{"compound": "amorphous As45Se55", "method": "r2SCAN+rVV10", "remark": "a learned potential made the glass", "density [g/cm³]": 4.42}
{"compound": "amorphous (HfO2)0.685(TiO2)0.191(Nb2O5)0.067(Ta2O5)0.056", "method": "r2SCAN+rVV10", "remark": "a learned potential made the glass", "density [g/cm³]": 7.811, "Young's modulus [GPa]": 138.206, "mean coordination of the cations": 6.187, "mean bond length [Å]": 2.055, "formation energy [eV/atom]": -3.470}